Computed values

CdHg2Te2S (Cmc21, No. 36) was studied in r2SCAN with spin–orbit coupling, where its spin splitting ΔEVB equals 0.00 meV, its α (VB spin splitting) equals 0.09 eV Å, its spin splitting of the conduction band equals 0.00 meV and its SOC-induced spin-splitting parameter α (conduction band) equals 0.28 eV Å.

Within r2SCAN with spin–orbit coupling, SrKAsO4 (P212121, No. 19) is found to have a spin splitting ΔEVB of 2 meV and a spin splitting of the conduction band of 0.00 meV.

Within r2SCAN with spin–orbit coupling, C10H8Cl4O6Pb (C2/c, No. 15) is found to have a spin splitting ΔEVB of 0.00 meV, an α (VB spin splitting) of 0.00 eV Å, a spin splitting of the conduction band of 0.00 meV and a SOC-induced spin-splitting parameter α (conduction band) of 0.00 eV Å.

Ba2LuSbO6 (Fm-3m) was studied in r2SCAN with spin–orbit coupling, where its spin splitting ΔEVB equals 0.00 meV, its α (VB spin splitting) equals 0.00 eV Å, its spin splitting of the conduction band equals 0.00 meV and its SOC-induced spin-splitting parameter α (conduction band) equals 0.00 eV Å.

Within r2SCAN with spin–orbit coupling, BiLaLi2Se4 (P2/m, No. 10) is found to have a spin splitting ΔEVB of 0.00 meV, an α (VB spin splitting) of 0.00 eV Å, a spin splitting of the conduction band of 0.00 meV and a SOC-induced spin-splitting parameter α (conduction band) of 0.00 eV Å.

Within r2SCAN with spin–orbit coupling, CaLaAgTeSe2 (Cmcm) is found to have a spin splitting ΔEVB of 0.00 meV, an α (VB spin splitting) of 0.00 eV Å, a spin splitting of the conduction band of 0.00 meV and a SOC-induced spin-splitting parameter α (conduction band) of 0.00 eV Å.

Lu3SCl7 (P3m1, No. 156) was studied in r2SCAN with spin–orbit coupling, where its spin splitting ΔEVB equals 3 meV and its spin splitting of the conduction band equals 0.00 meV.

Mg2Rb3I2Br5 (I4/mmm, No. 139) was studied in r2SCAN with spin–orbit coupling, where its spin splitting ΔEVB equals 0.00 meV, its α (VB spin splitting) equals 0.00 eV Å, its spin splitting of the conduction band equals 0.00 meV and its SOC-induced spin-splitting parameter α (conduction band) equals 0.00 eV Å.

Within r2SCAN with spin–orbit coupling, KTl2I3 (Immm) is found to have a spin splitting ΔEVB of 0.00 meV, an α (VB spin splitting) of 0.00 eV Å, a spin splitting of the conduction band of 0.00 meV and a SOC-induced spin-splitting parameter α (conduction band) of 0.00 eV Å.

PaRbCl6 (R-3m, No. 166) was studied in r2SCAN with spin–orbit coupling, where its spin splitting ΔEVB equals 0.00 meV, its α (VB spin splitting) equals 0.00 eV Å, its spin splitting of the conduction band equals 0.00 meV and its SOC-induced spin-splitting parameter α (conduction band) equals 0.00 eV Å.

TlMgSb (Pnma, No. 62) was studied in r2SCAN with spin–orbit coupling, where its spin splitting ΔEVB equals 0.00 meV, its α (VB spin splitting) equals 0.00 eV Å, its spin splitting of the conduction band equals 0.00 meV and its SOC-induced spin-splitting parameter α (conduction band) equals 0.00 eV Å.

monoclinic BaCO3 was studied in r2SCAN with spin–orbit coupling, where its spin splitting ΔEVB equals 0.00 meV, its α (VB spin splitting) equals 0.00 eV Å, its spin splitting of the conduction band equals 0.00 meV and its SOC-induced spin-splitting parameter α (conduction band) equals 0.00 eV Å.

Within r2SCAN with spin–orbit coupling, C10H14 (P21/c, No. 14) is found to have a spin splitting ΔEVB of 0.00 meV, an α (VB spin splitting) of 0.00 eV Å, a spin splitting of the conduction band of 0.00 meV and a SOC-induced spin-splitting parameter α (conduction band) of 0.00 eV Å.

La3AuO6 (P2/m) was studied in r2SCAN with spin–orbit coupling, where its spin splitting ΔEVB equals 0.00 meV, its α (VB spin splitting) equals 0.00 eV Å, its spin splitting of the conduction band equals 0.00 meV and its SOC-induced spin-splitting parameter α (conduction band) equals 0.00 eV Å.

Within r2SCAN with spin–orbit coupling, Ag2HPO4 (P3112, No. 151) is found to have a spin splitting ΔEVB of 24 meV and a spin splitting of the conduction band of 0.00 meV.

V2TiSrO8 (C2/c, No. 15) was studied in r2SCAN with spin–orbit coupling, where its spin splitting ΔEVB equals 0.00 meV, its α (VB spin splitting) equals 0.00 eV Å, its spin splitting of the conduction band equals 0.00 meV and its SOC-induced spin-splitting parameter α (conduction band) equals 0.00 eV Å.